Computed values

Q: What does r2SCAN meta-GGA give for BeZnSi2As4 (space group I-42m)?
A: The shear modulus μ is 56 GPa and the modulus of elasticity in tension is 137 GPa.